First-principles data

Formula, Symmetry, System, Functional, Remark, Result
Cd3Gd(0001) slab, No. 194, 7.4 Å film, DFT-r2SCAN, -, DOS spin polarization near EF -25.55 %; maximum atom-resolved spin moment 6.943 μ_B
LaEuI4, No. 15, "Ti incorporated on the Eu sublattice (TiEu), 1 in 4", DFT-r2SCAN, -, DOS spin polarization near EF 43.56 %; net magnetic moment of the simulation cell (spin only) 23.67 μ_B; maximum atom-resolved spin moment 6.989 μ_B
FeCo4Ga3, P4/mmm, -, DFT-r2SCAN, doubtful, DOS spin polarization near EF 23.57 %
Zn4RuO6, R-3c, -, DFT-PBEsol, -, DOS spin polarization near EF -80.32 %; maximum atom-resolved spin moment 1.441 μ_B
VTi2Hf2N5, No. 166, "P incorporated on the N sublattice (P_N) (next to 6 Hf), 6.67% P", DFT-HSE06, -, DOS spin polarization near EF -12.24 %; net magnetic moment of the simulation cell (spin only) 4.512 μ_B; maximum atom-resolved spin moment 1.602 μ_B
Cu4AgTb, No. 216, -, DFT-PBEsol, -, DOS spin polarization near EF -68.88 %; maximum atom-resolved spin moment 5.929 μ_B
Li2RuBr6, P-31m, "sheet, 2 layers", r²SCAN+D3(BJ), -, DOS spin polarization near EF -100 %; maximum atom-resolved spin moment 1.450 μ_B
"iron(II,III) oxide", No. 38, "B incorporated on the Fe sublattice (BFe) (site 1 of 2), 1 in 18", DFT-r2SCAN, -, DOS spin polarization near EF -3.35 %; net magnetic moment of the simulation cell (spin only) 5.003 μ_B; maximum atom-resolved spin moment 3.900 μ_B
Al3Fe4V, No. 123, -, optB86b-vdW, "doubtful: the average over energy may be far from the value at the Fermi level itself, and can even change the other way", DOS spin polarization near EF -40.54 %
SnTiK2O6, No. 99, "Pb incorporated on the Sn sublattice (PbSn), 1 in 4", DFT-r2SCAN, -, DOS spin polarization near EF -68.86 %; maximum atom-resolved spin moment 0.517 μ_B
CaMnFeSi2, I-4m2, "(100) surface, 7.7 Å film", DFT-r2SCAN, doubtful, DOS spin polarization near EF 4.32 %
Ni6Fe5Ge(001) slab, No. 71, 15.7 Å film, DFT-r2SCAN, doubtful, DOS spin polarization near EF -52.74 %